compound	symmetry	system	method	remark	result
Zn–Ir pair (neutral atoms, isolated)	-	pair energy minus the sum of the isolated-atom energies, lowest state found	scalar-relativistic Hartree-Fock	not checked against measurements	pair potential V(r) at r = 0.35 Å 8044.7 eV; pair potential V(r) at r = 0.4 Å 5458.6 eV; pair potential V(r) at r = 0.45 Å 3837.8 eV; pair potential V(r) at r = 0.5 Å 2761.1 eV; pair potential V(r) at r = 0.6 Å 1453.2 eV; pair potential V(r) at r = 0.7 Å 790.9 eV
pristine Ru(0001)	-	(cyclopentadienyl)trimethoxohafnium adsorbed on a full inhibitor layer of acetic acid (bound by AcOH → C2H3O2* + ½ H2; 7.6 per nm²), less one molecule per cell,, lateral cell area: 1.57 nm²	transition-state theory on rev-vdW-DF2//r2SCAN+rVV10	not checked against measurements; with estimated vibrations	log10 k_des (k_des in s⁻¹) for desorption of the intact molecule at 150 °C 12.0
gaseous Zr(CH2SiMe3)Cl3	-	name: trichloro(trimethylsilylmethyl)zirconium	binary-encounter-Bethe (BEB) theory on Hartree-Fock orbitals with an ωB97M-V threshold	not checked against measurements; Hartree-Fock's electronic state may differ from DFT's	maximum total electron ionization cross section σ_max 26.7 Å²; electron energy at the peak of the ionisation cross section 72 eV
the gas-phase dissociative ionization e⁻ + C2F3Cl → C2F3 + Cl⁺ + 2 e⁻	-	parent molecule: chlorotrifluoroethylene	CCSD(T)//ωB97X-D3(BJ)	-	0 K thermochemical threshold energy 17.02 eV
anatase TiO2(001) hydroxylated to 4.7 terminal OH groups/nm²	-	Cl atom (in Cl3Hf; bonded to Hf; Cl-Hf 2.34 Å) of the adsorbed product of the step O-H* + HfCl4 → O-HfCl3* + HCl, at a coverage of 0.78/nm²	r2SCAN+rVV10	the real surface's full reconstruction is left out; the product may have lower forms	height above the topmost non-hydrogen atom of the adsorbate-free surface 2.5 Å
a free-standing (112) film of 8 cation layers cut from tetragonal (P42/nmc) Hf0.5Zr0.5O2	-	indexed on a 3.6 × 3.6 × 5.2 Å cell, Hf and Zr in alternate planes, with 2 H2O taken up on each face per 37 Å² cell	PBEsol on r2SCAN+rVV10 geometries	not checked against measurements; it may have no barrier to the lower form; only metastable	energy with respect to the bulk monoclinic (P21/c) phase and isolated H2O at 0 K 142.4 meV per cation
rhombohedral Bi2Te3	-	F at an interstitial site, chemical potentials referenced to the elemental phases	HSE06	a lower state may be missing; not checked against measurements	defect formation energy at mid-gap -1.91 eV; ground-state defect charge for EF − EV = Eg/2 -1 e; defect formation energy at the valence band maximum (q = +1) -2.06 eV; defect formation energy at the valence band maximum (q = -1) -1.50 eV
pristine W(110)	-	reaction MoF6 → MoF5* + F* at a full inhibitor layer of 3-hexyne (bound by hexyne → C6H9* + ½ H2; 3.4 per nm²), lateral cell area: 1.48 nm²	r2SCAN+rVV10	not checked against measurements; from a constrained structure, not a true saddle; its electronic state is in doubt; the adsorbed precursor is ionized, so this holds only at about one per cell	activation barrier from the adsorbed state 0.34 eV
gas-phase dissociative ionization e⁻ + ReO2Me → Re(O)Me⁺ + O + 2 e⁻	-	-	r2SCAN-D4//ωB97X-D3(BJ)	not checked against measurements; a ground state's spin is unsure	0 K thermochemical threshold energy 15.29 eV
dissociation of adsorbed CH3C(CH3)N into adsorbed CH3C(CH2)N and H on Mo(110)	-	-	harmonic transition-state theory on r2SCAN+rVV10//rev-vdW-DF2	the same calculation in rev-vdW-DF2 missed its lab check on barriers	log10(kf/s⁻¹) at 200 °C 8.5; log10(kf/s⁻¹) at 300 °C 9.2; log10(kf/s⁻¹) at 400 °C 9.7; log10 kb (s⁻¹ per site, unit coverages) at 300 °C 2.1
sigma-5 (210)[001] symmetric tilt grain boundary in fcc Cu with Cl impurity	-	most open Cu substitutional site, solute coverage 1/0.86 nm⁻²	r2SCAN	this method missed its lab check	segregation energy relative to a substitutional site in bulk Cu (negative = favorable segregation) -0.92 eV
Ba-doped anatase TiO2 with 1 Ba substituting for Ti and 1 oxygen vacancy per 8 formula units	-	lowest-energy config. found, stress σ = 0, s.g. P1, ideal anatase axes a ≤ b	PBEsol	not checked against measurements; the anatase cell is probably only metastable; the anatase cell is partly reconstructed; functionals give different space groups	lattice constant a 3.656 Å; b 3.898 Å; c 10.585 Å; volume per f.u. 37.40 Å^3; maximum deviation of the cell angles from 90° 7.4 deg
CoSi2	No. 225	cubic fluorite phase, isotropic in-plane tensile strain in (110), stress-free along the normal	r2SCAN	not checked against measurements; in r2SCAN an instability sets in before the peak	first-peak true stress of the perfect crystal in biaxial tension 22.9 GPa; in-plane equibiaxial strain ΔL/L0 at the stress peak 13.8 %; ideal biaxial strength normalised to the biaxial modulus (σ_max/M) 0.068
α-quartz O2Si	-	Li at an interstitial site, charge +1, atom: O with 2 Si at 1.65 Å and 1 Li at 1.98 Å, 2.0 Å from the defect	HSE06 ΔSCF on r2SCAN geometries	such values missed their lab check	O 1s core-electron binding energy shift (ΔCEBE) relative to the pristine lattice 1.50 eV
H-terminated Si0.5Ge0.5(100)-(2×1) with one H per dimer atom	-	etch step (*Ge)(*GeH)(*Si)SiH + H2O2(g) → (*Ge)(*GeH)SiH(OH) + *Si(OH) (H2O2 breaking the Si-Si back bond), reacting Si initially bonded to H (1.49 Å), Si (2.36 Å), Ge (2.40 Å) and Ge (2.45 Å), breaking the 2.36 Å bond, cell area 1.22 nm²	r2SCAN+rVV10	its k-points omit Γ, so the gap may be too wide; one random arrangement of the alloy	slab valence band maximum (VBM) including surface states, relative to vacuum, before reaction -5.06 eV; vacuum-referenced lowest unoccupied eigenvalue of the slab prior to the step -3.38 eV; E_HOMO of the reacted slab (E_vac = 0, any gas product removed) -4.82 eV; bottom of the slab's unoccupied states relative to vacuum at the end of the step, with any evolved gas removed -3.05 eV
Cu2O(100) with bridging OH at an areal density of 5.6/nm², standing in for copper's native oxide	-	reaction O-H* + HfCp(OMe)3 → O-Hf(OMe)3* + CpH (HfCp(OMe)3 = (cyclopentadienyl)trimethoxohafnium), lateral cell area: 1.43 nm²	rev-vdW-DF2//r2SCAN+rVV10	r2SCAN+rVV10 missed its lab check on barriers	activation barrier from the adsorbed state 0.79 eV; apparent barrier (transition state vs. separated reactants) -0.13 eV